Computed values

When the O_i (q = 0) defect in GaInScN3 in C2 (36-atom host supercell) is calculated with HISS, the calculated widest gap near the Fermi level is 3.864 eV and the calculated gap between filled and empty levels is 3.864 eV.
We ran LDA on the Ca_Li (q = 0) defect (site 2 of 2) in PbCaLi2Cl6 in R3 (30-atom host supercell) and found that its calculated widest gap near the Fermi level is 3.302 eV and its calculated gap between filled and empty levels is 0.394 eV.
We ran HSE06 on the B_In defect in zinc-blende InAs (substituted fraction x = 1/16) and found that its calculated widest gap near the Fermi level is 0.421 eV and its calculated gap between filled and empty levels is 0.421 eV. Experiment gives undoped InAs (F-43m) a band gap of 0.35 eV (300 K).
We ran HSE06 on the Cd_Li defect in layered RhLiO2 in R-3m (substituted fraction x = 1/13) (remark: doubtful: a hybrid seldom loses a moment, so this one has probably kept a false state from its start) and found that its calculated widest gap near the Fermi level is 2.888 eV, its calculated gap between filled and empty levels is 0.000 eV, its net spin moment of the cell is 0.000 μB and its largest spin moment on one atom is 0.000 μB.
When a neutral K-on-La antisite in KLaSiS4 in P21 (28-atom cell) is calculated with DD-r2SCANH (remark: doubtful: the moment doesn't fit the electron count, so bands are partly filled on this k-mesh), the calculated widest gap near the Fermi level is 3.676 eV, the calculated gap between filled and empty levels is 0.000 eV, the net spin moment of the cell is 1 μB and the largest spin moment on one atom is 0.288 μB.
We ran HSE06 on the Cl_S defect (site 2 of 5) in ordered PbS0.625Se0.375 in Pm (substituted fraction x = 1/10) and found that its calculated widest gap near the Fermi level is 0.655 eV and its calculated gap between filled and empty levels is 0.000 eV.
We ran DD-r2SCANH on the V_Li (q = 0) defect in SrLi2SiO4 in I-42m (32-atom host supercell) and found that its calculated widest gap near the Fermi level is 7.162 eV, its calculated gap between filled and empty levels is 1.030 eV, its net spin moment of the cell is 1 μB and its largest spin moment on one atom is 0.174 μB.
We ran HSE06 on the Se_I defect in MgH4O2I2 in C2/m (substituted fraction x = 1/6) and found that its calculated widest gap near the Fermi level is 2.874 eV, its calculated gap between filled and empty levels is 1.655 eV, its net spin moment of the cell is 1 μB and its largest spin moment on one atom is 0.663 μB.